| formula | case | functional | remark | result |
|---|---|---|---|---|
| bare Cu(111) | reaction [C6H5S]* + Ru(EtCp)2 → EtCp* + [C6H5S]Ru(EtCp) (Ru(EtCp)2 = bis(ethylcyclopentadienyl)ruthenium) at a full inhibitor layer of benzenethiol (bound by PhSH → C6H5S* + ½ H2; 5.4 per nm²), 1.48 nm² cell, gas at 10 Pa | transition-state theory on r2SCAN+rVV10 | not checked against measurements; a surface atom is drawn up, over an unknown barrier; an inhibitor lifts off the surface, over an unknown barrier; an unconfirmed saddle; with estimated vibrations | log10 of the frequency factor for reaction of the adsorbed molecule in s⁻¹ at 250 °C 13.9; log10 of the forward rate constant from the adsorbed state (s⁻¹) at 250 °C -17.6 |
| rhombohedral YOF | substitutional Gd on the Y site (Gd<sub>Y</sub>) | r2SCAN | this charge state isn't settled; may be far off, from a poor partition | QTAIM charge of the Gd atom with the defect in the +2 charge state 2.27 e |
| a-HfO<sub>2</sub> with a surface OH coverage of 6.7 per nm² | tetrakis(dimethylamido)hafnium adsorbed on a full inhibitor layer of 1,3-dimethylimidazol-2-ylidene (bound by IMe + H* → C5H9N2*; 0.8 per nm²), 1.19 nm² supercell | r2SCAN+rVV10 | not checked against measurements; crowded by its periodic images; one patch of a glass that a learned potential made | non-dissociative adsorption energy (negative if bound) -2.17 eV |
| reaction SiCl(OSiH<sub>3</sub>)(g) + e⁻ → SiCl⁺(g) + SiH<sub>3</sub>O⁻(g) + e⁻ | - | PBE0-D3(BJ)//ωB97X-D3(BJ) | not checked against measurements | thermochemical reaction threshold ΔE(0 K) 9.65 eV |